r2SCAN+rVV10 gives RbGeVTe3 [P21/m] an energy above the hull (EAH) of 42 meV atom⁻¹, a cohesive energy per atom of 3.50 eV atom⁻¹, a mass per unit volume of 5.18 g/cm3 and an energy of formation including the spin-orbit interaction of -0.600 eV atom⁻¹.

r2SCAN predicts that Ca2RhGa6 [C2/m] has a real part of the dielectric function at 633 nm of -5.3 and an ε2 at 633 nm of 28.

r2SCAN gives Cr2TiS4 [C2/m] a bulk modulus of elasticity of 77.9 GPa.

r2SCAN gives SrTlIO6 [P312] an average volume per atom of 15.3 Å3/atom.

r2SCAN predicts that HfPd2Si2 [I4/mmm] has a plasma frequency of 5.69 eV, a square root of the mean-square Fermi velocity of 6.83 ×10⁵ m/s, a figure of merit ρ0λ of 10.9 ×10⁻¹⁶ Ω m², a lowest plasma frequency ωp of 4.89 eV, a maximum Drude plasma frequency of 7.03 eV and a best-axis ρλ of 7.95 ×10⁻¹⁶ Ω m².

r2SCAN+rVV10 predicts that Na2CaCdSb2 [Pmc21] has a theoretical electronic band gap of 0.82 eV.

r2SCAN predicts that Pa2Y2Se7 [Imm2] has a largest local spin moment inside an integration sphere of 0.87 μ_B and a relative energy of the lowest-lying non-altermagnetic spin structure (lowest altermagnet taken as zero) of -2.0 meV per magnetic atom.

r2SCAN predicts that Ga2CrNb6 [P-62m] has an average interband ε₂ between 800 and 2500 nm of 53.

r2SCAN predicts that Be2MgSrF8 [C2/m] has an average volume per atom of 12.4 Å3/atom.

r2SCAN predicts that Ga9Ca5 [Cmcm] has an average volume per atom of 21.6 Å3/atom.

r2SCAN predicts that 19H-SiC [P3m1] has an elastic constant C11 of 525 GPa, an elastic constant C12 of 109 GPa, an elastic constant C13 of 51.3 GPa, an elastic constant C33 of 575 GPa, an elastic constant C44 of 173 GPa and an elastic constant C14 of 8.7 GPa.

r2SCAN gives PdMgCa2Sr [P4/mmm] a reflectivity at 450 nm of 51 %, a reflectivity at 550 nm of 62 %, a reflectivity at 633 nm of 67 % and a reflectivity at 650 nm of 66 %.